Task: estimate the DFT-PBE result for SnGeSi2O8 [P1] (+0.5% biaxial strain parallel to (001)).
Answer: computed minimum direct energy gap 3.092 eV